Compound & Symmetry & Method & net spin moment [μ_B/atom] \\
\hline
NbIr & Pmma & DFT (r2SCAN) & 0.00 \\